amorphous Si4O5N2, one Ar atom, at one cell's lowest site, centred 3.15 Å from the nearest atom of the undisturbed glass, closest contact Ar to O 3.17 Å; r2SCAN on r2SCAN+rVV10 geometries (remark: not checked against measurements; a learned potential made the glass); E_sol (vs. free gas, < 0 if bound): -0.05 eV